Task: estimate the RPBE//rev-vdW-DF2 result for the reaction SiCl3N(CH3)2* → SiCl2N(CH3)2* + Cl* on Si-terminated ZrSi2(021) (axes c < a < b) (remark: the reactant is unbound in this method, so this means little).
Answer: E_TS − E_IS, with the adsorbed reactant as initial state 0.87 eV

Q: What does rev-vdW-DF2 give for 1T-SnSe2 (monolayer, free-standing), defect: O adatom?
A: The preferred charge state when the Fermi level lies at the middle of the band gap is 0.00 e.

Q: What does optB88-vdW//r²SCAN+rVV10 give for an inhibitor layer of pyridine (bound by pyridine → C5H4N* + ½ H2) on pristine Cu(111) (lateral cell area: 1.48 nm²) (remark: r2SCAN+rVV10 missed its lab check on layers' densities and losses)?
A: The reaction energy per added molecule from 0 to 0.7 per nm² is -0.22 eV, the reaction energy per added molecule from 0.7 to 1.3 per nm² is -0.26 eV, the reaction energy per added molecule from 1.3 to 2 per nm² is -0.25 eV, the reaction energy per added molecule from 2 to 2.7 per nm² is -0.12 eV, the reaction energy per added molecule from 2.7 to 3.4 per nm² is -0.14 eV and the reaction energy per added molecule from 3.4 to 4 per nm² is -0.21 eV.

Task: estimate the RPBE result for the fcc Ir Σ13(431)[-111] STGB (remark: not checked against measurements).
Answer: W_sep 3.54 J/m2

Q: What does LAK on r²SCAN geometries give for an O atom (bonded to 1 In, 1 Ga and 1 Zn; 3.79 Å from the defect) at interstitial H (charge -1; as H on metal; nearest metals In at 1.8 Å, In at 2.9 Å, Zn at 3.3 Å, In at 3.4 Å and Zn at 3.5 Å) in underdense amorphous InGaZnO4 of density 5.24 g/cm³ (remark: such values missed their lab check; a learned potential made the glass; usually not the lowest form at this charge)?
A: The electric quadrupole coupling constant C_Q of the O-17 nucleus is 5.44 MHz.

Q: What does r²SCAN with half a core hole give for an O atom (neighbours Ga at 1.90 Å (which has 4 O), Zn at 2.03 Å (4 O), Zn at 2.05 Å (4 O), In at 2.32 Å (5 O)) in In-Ga-Zn oxide (amorphous, 3:1:2 metal atomic ratio) (no defects, quench #3, broadening = 1 eV, energy calibrated to expt. ZnO peak) (remark: such values missed their lab check; a learned potential made the glass)?
A: The O K-edge onset energy (σ = 0.25 Mb) is 532.32 eV, the O K-edge absorption centroid position in the 528–548 eV window is 538.44 eV, the X-ray absorption peak energy E_p (O K edge, 1st of 2 peaks) is 534.2 eV and the energy of the 2nd of 2 peaks in the O K-edge XANES is 537.0 eV.

Task: estimate the r²SCAN-D4/SMD//B3LYP-D4 result for the Si(OH)2F-OSiH3 + 2 HF reaction (aqueous, Si-O cleavage, SiO2 cluster model) (3 more waters included explicitly, 1 mol dm⁻³ etchant with its components already associated, proceeds associatively, not by the lowest path found) (remark: this method missed its lab check).
Answer: Gibbs free energy of activation ΔG‡ at 25 °C for the greatest climb from the reactants or any previously reached minimum 43.3 kJ mol⁻¹

Task: estimate the harmonic transition-state theory on optB88-vdW//rev-vdW-DF2 result for C2H2* dissociation to 2 CH* on the Si termination of Mo3Si(110) (remark: the same calculation in rev-vdW-DF2 missed its lab check on barriers).
Answer: log10 k_f(200 °C) in s⁻¹ 3.3, log10 k_f(300 °C) in s⁻¹ 5.1, log10 k_f(400 °C) in s⁻¹ 6.4, log10 of the reverse reaction rate per site in s⁻¹ at unit coverages and 300 °C 7.6 and log10 of the reaction probability per gas-surface collision at 300 °C 0.0

Q: What does ωB97M-V//r²SCAN+rVV10 give for the reaction MoF6 → MoF5* + F* on Al2O3 (amorphous, 7.2 surface F per nm²) (lateral cell area: 1.11 nm²) (remark: r2SCAN+rVV10 missed its lab check on barriers; a lower, reacted state exists; includes a rearrangement of the surface; one patch of a glass that a learned potential made; the slab has a lower form)?
A: The activation barrier from the adsorbed state is 0.09 eV.

Q: What does rev-vdW-DF2 give for AlHCl* dissociation to AlH* + Cl* at the (111) surface of nickel (remark: this method missed its lab check)?
A: The E_TS − E_IS, with the adsorbed reactant as initial state is 0.08 eV.

Task: estimate the CCSD(T)//ωB97X-D3(BJ) result for the gas-phase dissociative ionization e⁻ + ZnCl2 → ZnCl⁺ + Cl + 2 e⁻ (remark: not checked against measurements).
Answer: thermochemical threshold E_th(0 K) 13.34 eV

Q: What does r2SCAN meta-GGA give for an O atom (bonded to 1 In and 2 Ga; 2.40 Å from the defect) at interstitial H (charge +1; as a hydroxyl; nearest metals Ga at 2.4 Å, In at 2.5 Å, Ga at 2.5 Å, Zn at 2.6 Å and Ga at 2.9 Å) in In-Ga-Zn oxide (amorphous, 2:2:1 metal atomic ratio) (remark: not checked against measurements; a learned potential made the glass; without the cell's charged background, about 0.2 eV higher per unit of positive charge; with the core hole its sign may differ)?
A: The initial-state O 1s core-level binding energy shift relative to the O average in the defect-free film is -0.37 eV and the change in the atom's initial-state O 1s binding energy on introducing the defect is 0.16 eV.

Task: estimate the RPBE//rev-vdW-DF2 result for CH3(a) → CH2(a) + H(a) on NiSi(111)-Ni/Si (remark: not checked against measurements).
Answer: Δ_rE for separately adsorbed species 0.32 eV

Task: estimate the r²SCAN+rVV10 result for dicobalt hexacarbonyl tert-butylacetylene adsorbed on TiN(111), with a full layer of O in the places of the next N, and H on one O in three (non-dissociative adsorption, θ = 0.62 nm⁻²) (remark: an idealized termination).
Answer: smallest H-acceptor separation among surface-donated O-H···O hydrogen bonds 2.07 Å, largest change in Co-Co bond length on adsorption 0.029 Å and largest Co-C bond length change, adsorbed minus free molecule 0.015 Å

Task: estimate the DD-PBE0 on HSE06 geometries result for a complex of a Ge vacancy and O-site F (V_{Ge}–F_{O}) in argutite (germanium oxide) (charge -2, spin 1/2, about Cs symmetry, nucleus: Ge with 6 O at 1.77 to 1.95 Å, 3.36 Å from the atom with the most spin, mean of 2 alike) (remark: the isotropic part lacks core polarization).
Answer: isotropic ⁷³Ge hyperfine constant 0.95 MHz and uniaxial part (A∥ − A_iso)/2 of the Ge-73 hyperfine tensor -0.08 MHz

Q: What does PBEsol ΔSCF on r²SCAN+rVV10 geometries give for a C atom (in C5H13O2Si; bonded to 3 H and C) of the adsorbed product of the step O-H* + Si(nPr)(OMe)3 → O-Si(nPr)(OMe)2* + MeOH on (101) face of alpha-cristobalite SiO2 carrying 4.9 hydroxyls per square nanometre as single silanols (coverage = 0.61/nm2) (remark: not checked against measurements; the product may have lower forms)?
A: The core-level C 1s binding-energy shift (relative to C bonded to 3 H and C in gaseous Si(nPr)(OMe)3) is -0.30 eV.

Task: estimate the optB88-vdW//rev-vdW-DF2 result for SiH3Cl* dissociation to SiH2Cl* + H* at the (111) surface of molybdenum (remark: not checked against measurements).
Answer: Δ_rE for separately adsorbed species -1.37 eV

Task: estimate the DD-PBE0 result for an O vacancy in amorphous In-Ga oxide (In:Ga = 2:1) (180-atom sample no. 5) (remark: a learned potential made the glass; not checked against measurements; corrected for the glass's own relaxation).
Answer: thermodynamic (+2/0) level measured downwards from the conduction band minimum, with the site optimized separately for each charge state -0.17 eV

Q: What does r2SCAN meta-GGA give for cubic cobalt monoaluminide (Pm-3m, No. 221) (remark: run without spin, though r2SCAN would give the crystal moments)?
A: The clamped-ion bulk modulus under uniform strain is 198 GPa.

Q: What does HSE06 on r²SCAN geometries give for an O atom (bonded to 3 In; 3.13 Å from the defect) at an O vacancy holding two H (charge 0; as two H on metals; the missing O was bonded to 3 In and 1 Ga; nearest metals In at 2.2 Å, In at 2.2 Å, In at 2.2 Å, Ga at 2.3 Å and In at 3.1 Å) in In-Ga-Zn oxide (amorphous, 4:1:1 metal atomic ratio) (remark: such values missed their lab check; a learned potential made the glass)?
A: The electric quadrupole coupling constant C_Q of the O-17 nucleus is 5.88 MHz.

Task: estimate the optB88-vdW//rev-vdW-DF2 result for the reaction Al(CH3)3I* + TaI4* → Al(CH3)2I* + Ta(CH3)I4* on the Al-terminated Al3Ta(110) surface (remark: this method puts whole depositions too far uphill).
Answer: Δ_rE for separately adsorbed species 0.54 eV

Q: What does transition-state theory on r²SCAN-D4//PBE0-D3(BJ) give for the gas-phase reaction SiMe3(NMe2) + HF → SiMe3F + HNMe2 (remark: not checked against measurements; the barrier from the reactants' complex may be much higher)?
A: The decadic logarithm of the rate per molecule (s⁻¹) at T = 200 °C with 100 Pa of the co-reactant is 1.7, the decadic logarithm of the rate per molecule (s⁻¹) at T = 300 °C with 100 Pa of the co-reactant is 1.8 and the decadic logarithm of the rate per molecule (s⁻¹) at T = 400 °C with 100 Pa of the co-reactant is 1.8.

Task: estimate the RPBE at r²SCAN's lattice result for a complex of O-site N and Zr-site Ge (N_{O}–Ge_{Zr}) in monoclinic zirconium oxide (P21/c, No. 14) (net charge +3, oxygen site of coordination number 3, defect symmetry C1).
Answer: average N–O bond length over 2 bonds to the defect N 1.432 Å

Task: estimate the binary-encounter-Bethe (BEB) theory on Hartree-Fock orbitals with an ωB97M-V threshold result for gaseous SbO2(OH) (name: hydroxodioxoantimony) (remark: not checked against measurements).
Answer: maximum total electron ionization cross section σ_max 7.68 Å² and position of the maximum in the electron ionisation cross-section 90 eV

Task: estimate the RPBE on r²SCAN geometries result for Ta_Ru at the (112) APB in cubic ruthenium monoaluminide (Pm-3m, No. 221) (displacement vector 1/2[11-1], after lateral displacement from the ideal structure) (remark: not checked against measurements).
Answer: segregation energy at the site closest to the fault plane (negative = bound) -0.924 eV

Task: estimate the r²SCAN+rVV10 result for Sc-doped zinc-blende GaN (20.8% of cations replaced) (stress-free, Ga38Sc10N48 SQS supercell, one configuration).
Answer: V/N_cation 23.82 Å^3

Q: What does r²SCAN+rVV10 on rescaled r²SCAN geometries give for the F–vacancy complex in cubic tantalum metal (Im-3m, No. 229) (remark: not checked against measurements)?
A: The common logarithm of the vacancy content per matrix atom that puts half of the F in F–vacancy complexes at 100 °C is -26.2, the common logarithm of the vacancy content per matrix atom that puts half of the F in F–vacancy complexes at 400 °C is -14.7 and the common logarithm of the vacancy content per matrix atom that puts half of the F in F–vacancy complexes at 800 °C is -9.4.

Task: estimate the r2SCAN meta-GGA result for an O atom (neighbours Ga at 1.85 Å (which has 4 O), Ga at 1.85 Å (4 O), Zn at 1.89 Å (3 O); 2.84 Å from the defect) at an O vacancy (charge 0; the missing O was bonded to 2 Ga and 1 Zn; nearest metals Ga at 1.5 Å, Ga at 1.8 Å, Zn at 2.7 Å, Ga at 3.4 Å and Zn at 3.5 Å) in amorphous In-Ga-Zn oxide (In:Ga:Zn = 1:3:2) (remark: such values missed their lab check; a learned potential made the glass).
Answer: electric quadrupole coupling constant C_Q of the O-17 nucleus 5.56 MHz and asymmetry parameter η of the electric field gradient tensor 0.22

Q: What does ωB97M(2)//PBE0-D3(BJ) give for the gas-phase reaction Sn(CF3)4 → Sn(CF3)3 + CF3?
A: The bond dissociation enthalpy (BDE) at 298 K is 259.4 kJ mol⁻¹.

Q: What does rev-vdW-DF2//r²SCAN+rVV10 give for the etch reaction AlF3(s) + 3 HCl(g) → AlCl3(g) + 3 HF(g) of AlF3 bulk (R-3c) (remark: only r2SCAN+rVV10 has a lab check's verdict)?
A: The overall energy of reaction per atom etched is 3.55 eV.

Q: What does ωB97M-V//ωB97X-D3(BJ) give for gaseous LuI2 (name: lutetium diiodide) (remark: not checked against measurements)?
A: The vertical ionisation energy (VIE) is 6.88 eV, the adiabatic ionisation energy is 6.80 eV and the adiabatic electron affinity (EA_a) is 2.02 eV.

Q: What does PBEsol ΔSCF on r²SCAN+rVV10 geometries give for a Hf atom (in C8H25HfN4; bonded to 4 N, and to 2 O of the surface) of reacted Hf(NMe2)4 (turned into C8H25HfN4 (with H from the slab, on Hf and O)) on hydroxylated monoclinic HfO2(001), with 7.6 bridging OH per nm² (coverage 0.95 per nm²) (remark: its lab check passed, but had no case like this; its calibration, in a metal, may not carry over; other products may be lower; less sure for a transition metal in a compound)?
A: The BE(Hf 4f7/2) relative to E_vac of the surface prior to adsorption (single-line experimental calibration) is 20.72 eV.